First-principles data

* tetragonal Zr8NbMoGa6 (space group #121): HSE06 hybrid DFT V/N 19.0 A^3/atom
* cubic Cr4CoGaS8 (space group #216): MS0 max. atomic spin moment ms 2.852 μB
* tetragonal cobalt digermanide (CoGe2) (space group #140), (101) facet, 7.5 Å thick film: DFT-LDA work function φ 4.87 eV
* trigonal La2Pt3NiIn2 (space group #156): HSE06 hybrid DFT calculated band gap 0.00 eV